First-principles data

Formula  Symmetry  Functional  Remark  Mixing enthalpy with respect to P4/nmm CaRuB and P4/nmm CaRuC [meV/atom]
tetragonal Ca2Ru2BC  P4mm, #99  DFT (LDA)  doubtful: it includes the strain energy of another functional's geometry  -6.508